Simulation summary

m-hafnium(IV) oxide, arsenic incorporated on the oxygen sublattice, O site surrounded by 3 Hf atoms averaging 2.08 Å away, m_tot(q = +5) = 0 μB, m_tot(q = +4) = 1 μB, q = +4 not in its ground-state configuration / HSE06 hybrid DFT (remark: it has rearranged away from the named sites; one charge is never the lowest (negative U)) / mass-weighted displacement ΔQ between charge states +5 and +4 6.15 amu^½ Å / maximum atomic displacement between charge states +5 and +4 0.48 Å